tetragonal LaPdCuGa2 in P4/nmm | r2SCAN | colour CIELAB (L*) 82 | colour CIELAB (a*) 3 | colour CIELAB (b*) 10 | colour CIELAB (C*) 10